Calculated properties

At the HSE06 level, an aluminum dopant on a gallium site neighboring an oxygen interstitial in indium gallium zinc oxide [P2/m] (Ga and Zn ordered in rows, charge +1, spin 1/2, about Cs symmetry, nucleus: In with 6 O at 2.16 to 2.24 Å, 4.62 Å from the atom with the most spin) shows a quadrupole coupling eQVzz/h of ¹¹⁵In of 186 MHz, a field-gradient asymmetry η of 0.53 and a net spin on the atom (in its Voronoi cell) of -0.001 electrons. According to r2SCAN on HSE06 geometries, a vacancy of In in bixbyite In2O3 [Ia-3] (charge +1, spin 1, on the In site with 6 O at a mean 2.19 Å, about C1 symmetry, nucleus: In with 6 O at 2.12 to 2.47 Å, 4.17 Å from the atom with the most spin, mean of 2 alike) (remark: a lower, rearranged state exists; the state is in doubt) has a quadrupole coupling eQVzz/h of ¹¹⁵In of 199 MHz and a net spin on the atom (in its Voronoi cell) of -0.001 electrons.